Calculated properties

* Al(CH3)F/Mo(111) adsorption system: rev-vdW-DF2 (remark: some starts fell apart, so it may be short-lived) shortest bond from adsorbate Al to surface Mo 2.65 Å, shortest bond from adsorbate C to surface Mo 2.29 Å, shortest bond from adsorbate F to surface Mo 2.23 Å, Al-C bond length within the adsorbate 2.16 Å, C-H bond length within the adsorbate 1.11 Å, Al-F bond length within the adsorbate 1.81 Å